Simulation summary

1. Sc2MgAg (space group P4/mmm): DFT-r2SCAN shear modulus of elasticity 43.8 GPa, Young modulus 108 GPa, Poisson ratio (ν) 0.23, mass density 4.36 g/cm³, bulk modulus (K) 67.5 GPa, universal anisotropic index 0.93
2. IrNiRh$_4$ (space group Cmc2$_1$, #36): DFT-r2SCAN PDOS(E$_F$) of nickel 3d orbitals per eV per atom of Ni 1.24, PDOS(E$_F$) of rhodium 4d orbitals per eV per atom of Rh 1.22, PDOS(E$_F$) of iridium 5d orbitals per eV per atom of Ir 1.01
3. Sc$_6$Te$_2$V (space group P-62m, #189): DFT-r2SCAN net magnetization 0.0 μB per atom
4. Ca$_2$FePt$_3$Si$_4$ (space group P-4m2, #115): DFT-r2SCAN bulk elastic modulus 126 GPa
5. NSnSr$_3$ (space group Pm-3m, #221): r2SCAN+rVV10 EFG V$_{zz}$ (Sr) -17.3 ×10²¹ V/m², electric field gradient asymmetry η at the strontium nucleus 0.00, magnitude of the Sr quadrupole coupling constant 128 MHz, highest zero-field quadrupole resonance frequency of the Sr nuclei 21.3 MHz, EFG V$_{zz}$ (Sn) 0.00 ×10²¹ V/m², EFG V$_{zz}$ (N) 0.00 ×10²¹ V/m²
6. penkvilksite-1M (Na$_2$TiSi$_4$O$_{11}$·2H$_2$O): DFT-r2SCAN EFG V$_{zz}$ (Na) 1.20 ×10²¹ V/m², electric field gradient asymmetry η at the sodium nucleus 0.48, magnitude of the Na quadrupole coupling constant 3.02 MHz, highest zero-field quadrupole resonance frequency of the Na nuclei 1.57 MHz, EFG V$_{zz}$ (Ti) 3.56 ×10²¹ V/m², electric field gradient asymmetry η at the titanium nucleus 0.99
7. Cs2N2Br (space group C2/m): r2SCAN+rVV10 effective electron mass at 3° to the a direction 1.6 m₀, electron effective mass along the b axis 4.3 m₀, m$_e$* at 3° from the ab-plane normal 7.3 m₀
8. NaAt·2H$_2$O (space group P-1, #2): r2SCAN+rVV10 shifted to the HSE06 gap principal refractive index at 589 nm (13° from b) 1.74, refractive index at 589 nm in a direction 12° from the a axis 1.77, refractive index at 589 nm for light polarized nearly perpendicular to the ab plane 1.78
9. BaP$_2$Rh$_2$ (space group C2/c, #15): DFT-r2SCAN first-neighbor distance r(Rh–P) 2.29 Å, first-neighbor distance r(Ba–P) 3.21 Å
10. LaY5P6 (space group C2/m): DFT-r2SCAN reflectance at 450 nm 34 %, reflectance at 550 nm 34 %, reflectance at 633 nm 36 %, reflectance at 650 nm 36 %
11. GeP$_3$Sc$_8$Te$_4$ (space group R-3m, #166): DFT-r2SCAN ratio of absorption cross-section to particle volume for a small sphere suspended in water at wavelengths of 400 to 700 nm 13 μm²/μm³, ratio of absorption cross-section to particle volume for a small sphere suspended in water at wavelengths of 700 to 1350 nm 6.9 μm²/μm³
12. C$_2$PSiTa$_4$ (space group P-6m2, #187): DFT-r2SCAN 3p orbital population per P atom (occupied states) 3.7, E$_F$-referenced center of mass of the occupied P 3p partial DOS -4.75 eV
13. Ba$_2$CaCuF$_{14}$Mn$_2$ (space group C2/c, #15): r2SCAN+U first-neighbor distance r(Mn–F) 1.83 Å, first-neighbor distance r(Cu–F) 1.90 Å, first-neighbor distance r(Ca–F) 2.27 Å, first-neighbor distance r(Ba–F) 2.68 Å
14. BaSrPuN3 (space group C2/c): DFT-r2SCAN 2p orbital population per N atom (occupied states) 4.1, barycentre of the filled part of the N 2p band referenced to the valence band edge E$_v$ -2.08 eV
15. Pr$_3$Sb$_5$Ti (space group P6$_3$/mcm, #193): r2SCAN+rVV10 average volume of praseodymium atoms by Bader partitioning 21.6 Å³, average volume of titanium atoms by Bader partitioning 12.1 Å³, average volume of antimony atoms by Bader partitioning 33.2 Å³
16. C8H8Cl2O4S (space group P-1): r2SCAN+rVV10 dE_g/dP -38.6 meV/GPa, calculated change in band gap per unit volumetric strain 0.48 eV, calculated dE_g^dir/d ln V 0.41 eV, bulk modulus (K) 12.5 GPa
17. Pt5GeP (space group P4/mmm): DFT-r2SCAN Fermi-level DOS including spin-orbit effects 0.42 per eV per atom
18. La2PtCuAu (space group P21/m): DFT-r2SCAN 3d orbital population per Cu atom (occupied states) 9.7, E$_F$-referenced center of mass of the occupied Cu 3d partial DOS -2.67 eV, 5d orbital population per Au atom (occupied states) 9.6, E$_F$-referenced center of mass of the occupied Au 5d partial DOS -5.00 eV
19. CoSbP (space group Pbca): DFT-r2SCAN m$_e$* (DOS) 1.5 m₀, conduction-band effective DOS at 300 K 4.4e+19 per cm³, energy separation to the next conduction band 0.00 eV, hole effective mass m$_h$* 0.44 m₀, m*$_{DOS}$,h 1.1 m₀, effective density of states for holes at T = 300 K 3.1e+19 per cm³
20. Fe4Ni15Si (space group P4/mmm): DFT-r2SCAN bare plasma frequency ω$_{pl}$ 4.63 eV, square root of the mean-square Fermi velocity 3.80 ×10⁵ m/s, ρλ 12.0 ×10⁻¹⁶ Ω m², minimum unscreened plasma frequency 4.11 eV, ω$_p$,max 4.87 eV, resistivity–mean free path product along the best axis 10.7 ×10⁻¹⁶ Ω m²
21. HfV$_4$Zr (space group F222, #22): DFT-r2SCAN shear modulus of elasticity 34.0 GPa, Young modulus 92.8 GPa, Poisson ratio (ν) 0.36, mass density 7.70 g/cm³, bulk modulus (K) 112 GPa, universal anisotropic index 0.60
22. IrSnTe (space group P2$_1$, #4): DFT-r2SCAN calculated smallest direct gap including spin–orbit coupling (SOC) 0.65 eV
23. Er$_2$Li$_3$NdSe$_6$ (space group C2/m, #12): DFT-r2SCAN effective mass of holes along c* 0.35 m₀, hole effective mass along the a axis 1.9 m₀, b-axis hole mass m$_h$,b 1.9 m₀
24. Cs2Pu3O8(SeO3)2 (space group P-1): DFT-r2SCAN average volume per atom 19 Å³/atom